Computed values

We ran r2SCAN+rVV10 on polar orthorhombic (Pca21) HfO2 with Ce on 12.5% of the cation sites (clamped to the polar phase's (111) plane at +2% biaxial strain, in its own lowest orientation, one quasi-random Hf28Ce4O64 cell) and found that its mean Bader charge of Ce is 2.41 e, its mean Bader charge of Hf is 2.73 e and its mean Bader charge of O is -1.35 e.